The point defect Al_Ge in Ba2 Fe1 Ge2 O7 (P-42₁m) (on 1 of 8 sublattice sites) was studied in r2SCAN, where its net magnetic moment of the simulation cell (spin only) equals 17 Bohr magnetons and its maximum local spin moment equals 3.576 Bohr magnetons.

Within PBEsol, the point defect V_O⁰ (site 2 of 2) in Mn1 O6 Ti2 Zn1 (R3) (calculated in a cell of 40 atoms) is found to have a net magnetic moment of the simulation cell (spin only) of 20 Bohr magnetons and a maximum local spin moment of 4.024 Bohr magnetons.

Within AK13, the point defect P_O (site 2 of 3) in Mg1 O1 (Ibam) (on 1 of 24 sublattice sites) is found to have a net magnetic moment of the simulation cell (spin only) of 1 Bohr magnetons and a maximum local spin moment of 0.365 Bohr magnetons.

Within DD-PBE0, the point defect P_O (3-fold site) in O4 Pb3 (Pbam) (on 1 of 16 sublattice sites) (remark: doubtful) is found to have a net magnetic moment of the simulation cell (spin only) of 0.500 Bohr magnetons and a maximum local spin moment of 0.184 Bohr magnetons.

The point defect Se_Te (next to 1 Ag, 1 In and 2 Mn) in Ag1 In1 Mn1 Te3 (P1) (on 1 of 18 sublattice sites) was studied in PBEsol, where its net magnetic moment of the simulation cell (spin only) equals 0.000 Bohr magnetons and its maximum local spin moment equals 4.135 Bohr magnetons.

Pt substituting for In in InNbO4 (P2/c) (1 in 8) was studied in r2SCAN+rVV10, where its net magnetic moment of the simulation cell (spin only) equals 1 Bohr magnetons and its maximum local spin moment equals 0.532 Bohr magnetons.

Within LDA+U, Zn substituting for V in MgVO3 (Cmcm) (25% Zn) is found to have a net magnetic moment of the simulation cell (spin only) of 1 Bohr magnetons and a maximum local spin moment of 0.997 Bohr magnetons.

Within rVV10, the point defect B_C (site 1 of 4) in Ag1 C6 F5 (Cmcm) (x_B = 8.33%) (remark: doubtful: two programs disagree under rVV10) is found to have a net magnetic moment of the simulation cell (spin only) of 0.500 Bohr magnetons.

Within PBEsol, Sn substituting for Sb (site 2 of 4) in In2Al3PSb4 (Imm2) (1 in 20) (remark: doubtful) is found to have a net magnetic moment of the simulation cell (spin only) of 0.221 Bohr magnetons and a maximum local spin moment of 0.025 Bohr magnetons.

The point defect S_Br in Br1 H2 I1 Sr2 (P4mm) (on 1 of 4 sublattice sites) was studied in r2SCAN+D3(BJ), where its net magnetic moment of the simulation cell (spin only) equals 1 Bohr magnetons and its maximum local spin moment equals 0.680 Bohr magnetons.

The point defect Sc_Ni in ilmenite NiTiO₃ (R-3) (x_Sc = 25%) was studied in PBEsol (remark: not the ground state), where its net magnetic moment of the simulation cell (spin only) equals 5 Bohr magnetons and its maximum local spin moment equals 1.392 Bohr magnetons.

The point defect V_In⁰ (site 1 of 4) in In4 S3 Se3 (Cm) (calculated in a cell of 30 atoms) was studied in PBEsol, where its net magnetic moment of the simulation cell (spin only) equals 1 Bohr magnetons and its maximum local spin moment equals 0.331 Bohr magnetons.

A neutral O vacancy (site 8 of 10) in Li6CuB4O10 (P1) (42-atom cell) was studied in AM05, where its net magnetic moment of the simulation cell (spin only) equals 2 Bohr magnetons and its maximum local spin moment equals 0.575 Bohr magnetons.

Within r2SCAN, the point defect V_Ti⁰ in O3 Sr1 Ti1 (R-3c) (calculated in a cell of 40 atoms) (remark: doubtful: the moment doesn't fit the electron count, so bands are partly filled on this k-mesh) is found to have a net magnetic moment of the simulation cell (spin only) of 3.333 Bohr magnetons and a maximum local spin moment of 0.441 Bohr magnetons.

Within PBEsol, Ga substituting for Si in TiSiO4 (F-43m) (1 in 4) is found to have a net magnetic moment of the simulation cell (spin only) of 1 Bohr magnetons and a maximum local spin moment of 0.070 Bohr magnetons.

The point defect Co_Mn in Mn1 Rb2 Se2 (Ibam) (on 1 of 6 sublattice sites) was studied in r2SCAN+rVV10 (remark: not the ground state), where its net magnetic moment of the simulation cell (spin only) equals 28 Bohr magnetons and its maximum local spin moment equals 4.427 Bohr magnetons.

The point defect C_N (next to 2 Al, 1 Ga and 1 In) in Al3 Ga1 In1 N5 (Cm) (on 1 of 15 sublattice sites) was studied in LDA, where its net magnetic moment of the simulation cell (spin only) equals 1 Bohr magnetons and its maximum local spin moment equals 0.458 Bohr magnetons.

Within LDA, the point defect As_S (next to 2 Hg and 2 Zn) in Hg1 S3 Zn2 (Cm) (on 1 of 15 sublattice sites) (remark: doubtful: the moment doesn't fit the electron count, so bands are partly filled on this k-mesh) is found to have a net magnetic moment of the simulation cell (spin only) of 0.763 Bohr magnetons and a maximum local spin moment of 0.265 Bohr magnetons.

Zn substituting for Ga in InGaAsSb (P3m1) (1 in 9) was studied in PBEsol (remark: doubtful), where its net magnetic moment of the simulation cell (spin only) equals 0.382 Bohr magnetons and its maximum local spin moment equals 0.022 Bohr magnetons.

The point defect V_Ba⁰ (12-fold site) in Ba3 O7 Ru2 (I4/mmm) (calculated in a cell of 24 atoms) was studied in PBEsol (remark: doubtful), where its net magnetic moment of the simulation cell (spin only) equals 5.902 Bohr magnetons.

Within BLYP, Ir substituting for Ge (site 5 of 6) in GeS2 (Pc) (1 in 12) is found to have a net magnetic moment of the simulation cell (spin only) of 1 Bohr magnetons and a maximum local spin moment of 0.394 Bohr magnetons.

Ca substituting for Sn in ilmenite CdSnO3 (R-3) (1 in 8) was studied in r2SCAN+D3(BJ)-ATM, where its net magnetic moment of the simulation cell (spin only) equals 2 Bohr magnetons and its maximum local spin moment equals 0.192 Bohr magnetons.

Within TASK, Ba substituting for K in KBrF4 (I4/mcm) (1 in 4) is found to have a net magnetic moment of the simulation cell (spin only) of 1 Bohr magnetons and a maximum local spin moment of 0.283 Bohr magnetons.

Within DD-r2SCANH, the point defect Ag_Se⁰ (next to 1 Ag, 2 Na and 3 Y) in Ag1 Na1 Se4 Y2 (P2/m) (calculated in a cell of 32 atoms) (remark: doubtful) is found to have a net magnetic moment of the simulation cell (spin only) of 0.000 Bohr magnetons and a maximum local spin moment of 0.000 Bohr magnetons.